r2SCAN+SOC predicts that Au2Sb (P63/mmc) has an electronic DOS in a window of about ±0.2 eV centered on the Fermi energy of 0.325 states/eV per atom.

MGGAC gives a (010)-oriented surface of TaSn2 (#70) (9.8 Å film) an electronic DOS in a window of about ±0.2 eV centered on the Fermi energy of 0.552 states/eV per atom.

TASK predicts that a (010)-oriented surface of Nb8Fe (#69) (9.7 Å film) has an electronic DOS in a window of about ±0.2 eV centered on the Fermi energy of 0.843 states/eV per atom.

HSEsol gives CaPd2InGa (P4/nmm) an electronic DOS in a window of about ±0.2 eV centered on the Fermi energy of 0.404 states/eV per atom.